DFT results

a-InGaZnO₄ cooled at a rate of 3 × 10¹² K/s, In atom (bonded to 6 O at 2.06 to 2.24 Å), defect-free, quenched sample 1
functional: r²SCAN with semicore states
remark: such values missed their lab check, which had only other elements; a learned potential made the glass
quadrupole coupling C_Q of ¹¹⁵In: -210 MHz